[DFT-PBEsol] CoPt (space group No. 221), at p = 6 GPa (remark: doubtful): spin polarization P close to the Fermi level = -84.84 %
[DFT-PBE] CaIrO3 (space group No. 63), at p = 4 GPa: spin polarization P close to the Fermi level = -11.69 %
[DFT-PBEsol] Mg2CrB6 (space group No. 191): spin polarization P close to the Fermi level = 46.52 %, largest local magnetic moment (spin contribution) = 1.190 μ_B
[DFT-PBEsol] NaNiO2 (space group Cmcm), spins ferromagnetic (remark: doubtful): spin polarization P close to the Fermi level = 72.92 %
[DFT-PBEsol] Cu2CdSnO4 (space group No. 164): spin polarization P close to the Fermi level = -37.47 %, largest local magnetic moment (spin contribution) = 0.179 μ_B
[DFT (LDA)] MnS2 (space group No. 205): spin polarization P close to the Fermi level = -92.02 %, largest local magnetic moment (spin contribution) = 1.003 μ_B; vs measured: MnS2 (pyrite, Pa-3): ordered moment 5 μB (for Mn)
[DFT-PBE] MnCoPd (space group P3m1) (remark: doubtful): spin polarization P close to the Fermi level = -19.58 %
[DFT-r2SCAN] VGe3 (space group No. 223), uniaxially strained by +1.5% along [111] (remark: doubtful): spin polarization P close to the Fermi level = -13.13 %
[AM05] Sr2FeNiO6 (space group No. 123) (remark: doubtful): spin polarization P close to the Fermi level = -57.97 %
[DFT-PBEsol] ScFeO3 (space group No. 161) (remark: doubtful): spin polarization P close to the Fermi level = -98.02 %
[DFT-PBEsol] Mn2FeCo (space group No. 71), (001) in-plane biaxial strain of +1.6%: spin polarization P close to the Fermi level = 37.34 %, half-trace of the in-plane stress tensor (compression negative) = 6.433 GPa
[DFT-r2SCAN] LaNdCuO4 (space group No. 107): spin polarization P close to the Fermi level = 88.63 %, largest local magnetic moment (spin contribution) = 2.537 μ_B
[DFT-PBEsol] Ti4Co5Ni (space group No. 123), (110) in-plane biaxial strain of +0.5%: spin polarization P close to the Fermi level = -16.63 %, energy relative to the unstrained structure = 0.722 meV atom⁻¹, half-trace of the in-plane stress tensor (compression negative) = 1.736 GPa
[DFT-PBE] VHfS2Se2, two-dimensional crystal, biaxial in-plane strain ε = +1.5%: spin polarization P close to the Fermi level = 87.27 %
[DFT-PBEsol] Ba2SrIrO6 (space group No. 225), uniaxially strained by -3% along [001] (remark: not the ground state): spin polarization P close to the Fermi level = 25.41 %, σ_uniaxial (tensile > 0) = -8.490 GPa
[DFT-PBE] Ce2Al2GeSi (space group Imm2), +2% uniaxial strain along [001], other dimensions held: spin polarization P close to the Fermi level = 79.31 %, largest local magnetic moment (spin contribution) = 0.728 μ_B, energy relative to the unstrained structure = 4.117 meV atom⁻¹, σ_uniaxial (tensile > 0) = 2.927 GPa